{"formula": "In3GaPAs3", "sg": "Pmm2", "case": "neutral antisite P on the In sublattice (next to 4 As), supercell size: 32 atoms", "xc": "vdW-DF-cx", "theoretical HOMO-LUMO energy gap ΔEHL [eV]": 0.063}
{"formula": "TaC", "sg": "P63/mmc", "case": "neutral Ta interstitial, 32-atom cell", "xc": "DFT-PBEsol", "density of states within about 0.4 eV of the Fermi energy [states/eV per atom]": 0.379}
{"formula": "Hf2TiSnS8", "sg": "P2/m", "case": "sheet, 1 monolayer", "xc": "DFT-HSE06", "EA [eV]": 5.5}
{"formula": "Sc2Ge2S5", "sg": "P-3m1", "case": "Br substituting for S (next to 3 Ge and 3 Sc), 1 out of 20", "xc": "rev-vdW-DF2", "a-axis lattice constant [Å]": 3.770, "unit cell dimension c [Å]": 15.47, "avg. dopant–NN distance (6 neighbors) [Å]": 2.935, "relative change in mean atomic volume [%]": 2.380}
{"formula": "HfNiGe2", "sg": "Pmn21", "xc": "DFT-PBE", "density of states within about 0.2 eV of the Fermi energy [states/eV per atom]": 0.382}
{"formula": "(11-20) In2PAs surface", "sg": "P3m1", "case": "4.3-Å-thick slab", "xc": "WC", "E_vac − E_VBM [eV]": 5.4}
{"formula": "InGaAl3As5", "sg": "Imm2", "xc": "PBEsol+D3(BJ)", "hole eff. mass (directional harmonic avg.) [m_e]": 0.173}
{"formula": "4H-SiC", "case": "N substituting for C (site 2 of 2), 1 out of 16", "xc": "DFT-PBE", "remark": "doubtful", "total spin moment per cell [μB]": 0.187, "highest spin magnetic moment among all atomic sites [μB]": 0.012}